Computed values

amorphous InGaZnO4, In atom (bonded to 5 O; 2.51 Å from the defect) at interstitial H (charge -1; as a hydroxyl; nearest metals In at 2.5 Å, Ga at 2.6 Å, Ga at 2.7 Å, In at 2.8 Å and Ga at 2.9 Å) by LAK on r²SCAN geometries (remark: such values missed their lab check, which had only other elements; a learned potential made the glass; metals trap two of the electrons, and in HSE06 such forms are almost never as stable as charge +1) -> ¹¹⁵In nuclear quadrupole coupling constant (C_Q) 303 MHz